Calculated properties

the formation of Ga(NH₂)₂(NH₃)(OOH) and Ga(NH₂)₃(NH₃) from H₂O₂ and Ga(NH₂)₂(NH₃)(NHGa(NH₂)₂(NH₃)) in an aqueous medium (purely implicit solvation in pure water, undissociated molecules at 1 M) was studied in DLPNO-CCSD(T)/CBS//B3LYP-D4 plus ωB97M-V/SMD solvation (remark: checked against only a few measurements), where its Gibbs energy of reaction at 25 °C equals -20.3 kJ/mol.
Within ωB97M-V/SMD//B3LYP-D4, the aqueous reaction SiF3(CH=CH2) + HF → CH2(=CH2) + SiF4 (purely implicit solvation in pure water, undissociated molecules at 1 M) (remark: checked against only a few measurements; the continuum hydrates HF too weakly) is found to have a Gibbs energy of reaction at 25 °C of -103.2 kJ/mol and an electronic energy of reaction of -100.1 kJ/mol.
Within PBE0-D3(BJ)/SMD//B3LYP-D4, the aq. reaction producing H₂SO₄ + SiF₃(OH) from SiHF₃ + S(O)₂(OH)(OOH) (purely implicit solvation in pure water, undissociated molecules at 1 M) (remark: checked against only a few measurements) is found to have a Gibbs energy of reaction at 25 °C of -459.5 kJ/mol.
the aq. reaction producing HCl + SiH(GeH₃)₂(OGeH₃) from HOCl + SiH(GeH₃)₃ (purely implicit solvation in pure water, undissociated molecules at 1 M) was studied in DLPNO-CCSD(T)/CBS//B3LYP-D4 plus ωB97M-V/SMD solvation (remark: checked against only a few measurements), where its Gibbs energy of reaction at 25 °C equals -323.9 kJ/mol.
Within ωB97M-V/SMD//B3LYP-D4, the formation of Si(OH)₃(CH₃) and SiF(OH)₃ from HF and Si(OH)₃(CH₂Si(OH)₃) in an aqueous medium (purely implicit solvation in pure water, undissociated molecules at 1 M) (remark: checked against only a few measurements; the continuum hydrates HF too weakly) is found to have a Gibbs energy of reaction at 25 °C of -126.7 kJ/mol and an electronic energy of reaction of -113.6 kJ/mol.
the reaction H₂O₂(aq) + Si(OH)₃(Ge(GeH₃)₃)(aq) → H₂O(aq) + Si(OH)₃(OGe(GeH₃)₃)(aq) (purely implicit solvation in pure water, undissociated molecules at 1 M) was studied in PBE0-D3(BJ)/SMD//B3LYP-D4 (remark: checked against only a few measurements), where its Gibbs energy of reaction at 25 °C equals -430.0 kJ/mol.